Ga4Al2N4SbP [Cm] | PBE (remark: doubtful: the cell and its end members may not have kept one structure) | mixing energy relative to Ga<sub>2</sub>AlN<sub>2</sub>P and Ga<sub>2</sub>AlN<sub>2</sub>Sb in the Cm structure: 28.86 meV per atom